{"compound": "GaB3As3Sb", "space_group": "Pmm2", "system": "neutral B-on-As antisite (site 2 of 3), 32-atom cell, from the pure elements", "method": "PET-OMAD-S+D3(BJ) (machine-learned potential)", "ΔEf [eV]": 0.97}
{"compound": "ZrTi3Si4", "space_group": "Pm", "system": "neutral Si vacancy (site 2 of 4), 32-atom cell, from the pure elements", "method": "PET-MAD-S 1.6 (machine-learned potential)", "ΔEf [eV]": 2.27}
{"compound": "FeB-type ZrSi", "system": "neutral Si-site vacancy, 32-atom supercell, Si-rich conditions", "method": "PBE", "remark": "doubtful: it includes the strain energy of another functional's geometry", "ΔEf [eV]": 2.80}
{"compound": "Ag2InGaS4", "space_group": "I-4", "system": "neutral In vacancy, 32-atom cell, from the pure elements", "method": "PBEsol", "remark": "doubtful: it includes the strain energy of another functional's geometry", "ΔEf [eV]": 4.31}
{"compound": "HfZrSe4", "space_group": "I-4m2", "system": "neutral Hf vacancy, 30-atom cell, from the pure elements", "method": "LDA", "remark": "doubtful: it includes the strain energy of another functional's geometry", "ΔEf [eV]": 6.20}
{"compound": "WMoS2Te2", "space_group": "P3m1", "system": "neutral Mo vacancy, 24-atom cell, from the pure elements", "method": "MACE-MPA-0+D3(BJ) (machine-learned potential)", "ΔEf [eV]": 2.82}
{"compound": "ordered Ta₀.₂Nb₀.₈N", "space_group": "P6̄m2", "system": "neutral Nb on the Ta site, 40-atom cell, μi = μi(pure element)", "method": "PET-MAD-S 1.6 (machine-learned potential)", "ΔEf [eV]": -0.05}
{"compound": "ordered W₀.₅Mo₀.₅Te₂", "space_group": "P6̄m2", "system": "neutral Te on the Mo site, 24-atom cell, μi = μi(pure element)", "method": "LDA", "remark": "doubtful: it includes the strain energy of another functional's geometry", "ΔEf [eV]": 2.52}